The reaction TiCl4 → TiCl4* (between the inhibitors) at a full inhibitor layer of bis(dimethylamino)dimethylsilane (bound by SiMe2(NMe2)2 → SiC6H17N2* + ½ H2; 1.9 per nm²) on bare (0001) face of ruthenium (in-plane cell area 1.57 nm², pressure of the gas 10 Pa) was studied in transition-state theory on optB88-vdW//r2SCAN+rVV10 (remark: not checked against measurements; from a constrained structure, not a true saddle; other bonds change too; the inhibitors move aside, over an unknown barrier; the top may be a constrained point on the way into the layer; with estimated vibrations), where its lg(k$_{rev}$/s⁻¹), T = 250 °C equals -0.4.
The reaction O-H* + MoO2Br2 → O-MoO2Br* + HBr on TiN(111) + 1 ML O (next-layer N sites) + 1/3 ML H (on O) (in-plane cell area 0.93 nm², pressure of the gas 10 Pa) was studied in transition-state theory on rev-vdW-DF2//r2SCAN+rVV10 (remark: this method missed its lab check on sticking probabilities; a structure isn't fully relaxed; the path was followed in a higher electronic state), where its lg(k$_{rev}$/s⁻¹), T = 250 °C equals 9.6.
Within transition-state theory on rev-vdW-DF2//r2SCAN+rVV10, the reaction Zr(NMe2)4 → C8H23N4Zr* + H* (by C-H scission; Zr(NMe2)4 = tetrakis(dimethylamido)zirconium) at a full inhibitor layer of bis(dimethylamino)dimethylsilane (bound by SiMe2(NMe2)2 → SiC4H12N* + C2H6N*; 1.3 per nm²) on bare (110) face of tungsten (in-plane cell area 1.48 nm², pressure of the gas 10 Pa) (remark: not checked against measurements; other bonds change too; with estimated vibrations) is found to have a lg(k$_{rev}$/s⁻¹), T = 250 °C of 4.2.
Within transition-state theory on ωB97M-V//r2SCAN+rVV10, the reaction O-H* + Hf(NO3)4 → O-Hf(NO3)3* + HNO3 on amorphous Al$_2$O$_3$ with 7.2 OH/nm² (in-plane cell area 1.11 nm², pressure of the gas 10 Pa) (remark: r2SCAN+rVV10 missed its lab check on sticking probabilities; one patch of a glass that a learned potential made; other bonds change too; the slab has a lower form) is found to have a lg(k$_{rev}$/s⁻¹), T = 250 °C of 10.8 and a log10 of the reactive sticking probability at 250 °C of 0.0.